Simulation summary

HfZrTi₂O₈ (Cm) by GGA-PBEsol → ΔE_mix vs. C2/m ZrTiO₄ and C2/m HfTiO₄ 0.339 meV/atom